Task: estimate the HSE06 result for monoclinic Ti12Hf4MgBa15O48 (Cm).
Answer: enthalpy of formation -3.3 eV per atom

Q: What does r²SCAN give for triclinic Tl2GeS3 (P-1)?
A: The enthalpy of formation is -0.5 eV per atom.